Within HSEsol, a (112̄0)-oriented surface of Al1 Fe1 La2 O6 (No. 148) (11.1 Å thick) (remark: not the ground state) is found to have a theoretical Eg of 3.3 eV. Al5 In1 O12 W1 (No. 1) was studied in HSE06@PBE, where its theoretical Eg equals 4.7 eV. Pb1 Se1 (No. 63) was studied in HSE06@PBE, where its theoretical Eg equals 1.1 eV. When Pb1 Se1 (rocksalt, Fm-3m) is measured, the band gap is 0.26 eV (direct). ordered AlTe₀.₅Se₀.₅ (No. 160) was studied in DFT-LDA, where its theoretical Eg equals 0.8 eV. Within WC, theta-Al₂O₃ is found to have a theoretical Eg of 4.4 eV. Measurements on it find a band gap of 7.4 eV (θ). Within HSEsol, Hf1 Mg1 O3 (No. 148) is found to have a theoretical Eg of 6.7 eV. Within PBE0@PBE, a 2D slab of 1T-HfSe₂ (number of layers: 1) is found to have a theoretical Eg of 2.0 eV. As measured, HfSe2 (P-3m1) has a band gap of 1.13 eV (n-type). anatase-type ZrO2 (I41/amd) was studied in GGA-PBEsol, where its theoretical Eg equals 3.9 eV. Experiment gives ZrO2 (phase not stated) a band gap of 5.8 eV.